Computed values

| Formula | Space group | Case | Theory | Remark | Substitution energy [eV] |
|---|---|---|---|---|---|
| cubic CaLaPdCu | F-43m | Ba substituting for La, 1/8 substitution | HSE06 hybrid DFT | doubtful | 0.71 |
| rhombohedral Ti3Mo3Al2 | R32 | W substituting for Mo, 1/12 substitution | r2SCAN meta-GGA | - | 0.30 |
| UCoO4 | Imma | Fe substituting for Co, 1 in 4 | HSE06 hybrid DFT | doubtful: it includes the strain energy of another functional's geometry | -0.06 |
| tetragonal Ti2MoSi2 | P4/mbm | Cr substituting for Mo, 1/6 substitution | r2SCAN meta-GGA | - | 0.92 |
| KAs4O6Br | P6/mmm | Sn substituting for As, 1 in 12 | SevenNet-l3i5 (machine-learned potential) | - | 0.27 |
| tetragonal TaRu3Al2 | P4/mmm | Zr substituting for Ta, 1/4 substitution | GGA-PBEsol | - | 0.17 |
| trigonal Ga3Se2S | P3m1 | P substituting for S (site 2 of 2), 1/6 substitution | vdW-DF2 | - | 1.49 |
| trigonal CaZn2P2 | P-3m1 | Ge substituting for P, 1/12 substitution | r2SCAN meta-GGA | - | 1.85 |
| α-molybdenum diboride | P6/mmm | Se substituting for B, 1/16 substitution | HSE06 hybrid DFT | - | 5.89 |
| hexagonal Y4InSnC2 | P-6m2 | Si substituting for In, 1/4 substitution | GGA-PBEsol | doubtful | 0.24 |
| tetragonal BaMg2Ge2 | I4/mmm | Pb substituting for Mg, 1/10 substitution | optB88-vdW | - | 1.01 |
| monoclinic Pd6CuAs | C2/m | Zn substituting for Cu, 1/4 substitution | GGA-PBEsol | - | -0.69 |